| Crystal | System | Method | Remark | Ga-C bond distance [Å] | min. Ga-Ir bond length (to surface) [Å] | Ga-Ir bond length to surface (max) [Å] | z coordinate relative to the highest non-hydrogen atom of the slab without adsorbate [Å] |
|---|---|---|---|---|---|---|---|
| (111) surface of iridium with 25% of its fcc hollows occupied by oxygen in a 2×2 superstructure | Ga atom (in CH3Ga; bonded to C, and to 3 Ir of the surface) of reacted GaMe3 (split into CH3Ga (on Ir) and 2 × CH3 (on Ir)), at a coverage of 0.98/nm² | r²SCAN+rVV10 | other products may be lower | 1.93 | 2.49 | 2.52 | 0.8 |